DFT results

With r²SCAN+rVV10, we obtain for MnUTe3 (space group Cmcm) a volume per atom of 28 Å³ per atom.
Calculations on Nb8V (space group I4/mmm, No. 139) with r²SCAN yield a ΔHf of 0.0 eV per atom.
Calculations on Ba2Mg3AlSn4 (space group P-4m2) with r²SCAN yield a Ba 5d PDOS at EF (states/eV/Ba atom) of 0.14, an Al 3p PDOS at EF (states/eV/Al atom) of 0.18, a Sn 5s PDOS at EF (states/eV/Sn atom) of 0.043 and a Sn 5p PDOS at EF (states/eV/Sn atom) of 0.20.
Calculations on RbNiPaSe3 (space group Cmcm) with r²SCAN+rVV10 yield an energy above hull (E_hull) of 0.0 meV per atom, a cohesive energy of 4.82 eV per atom, a mass density of 6.49 g/cm^3 and a formation energy E_f calculated with spin–orbit coupling (SOC) of -1.374 eV per atom.